First-principles data

| Crystal | Space group | Functional | Ratio of absorption cross-section to particle volume for a small sphere suspended in water at wavelengths of 400 to 700 nm [μm²/μm³] | Ratio of absorption cross-section to particle volume for a small sphere suspended in water at wavelengths of 700 to 1350 nm [μm²/μm³] |
|---|---|---|---|---|
| orthorhombic MgZn<sub>6</sub>Ga<sub>6</sub> | No. 71 | r²SCAN | 4.0 | 1.2 |
| Y2Zn2Sn | P4/mbm | r²SCAN | 16 | 5.0 |
| Ba2Pd6InAs | R-3m | r²SCAN | 20 | 5.6 |
| orthorhombic SrRhCd<sub>2</sub> | No. 63 | r²SCAN | 22 | 5.5 |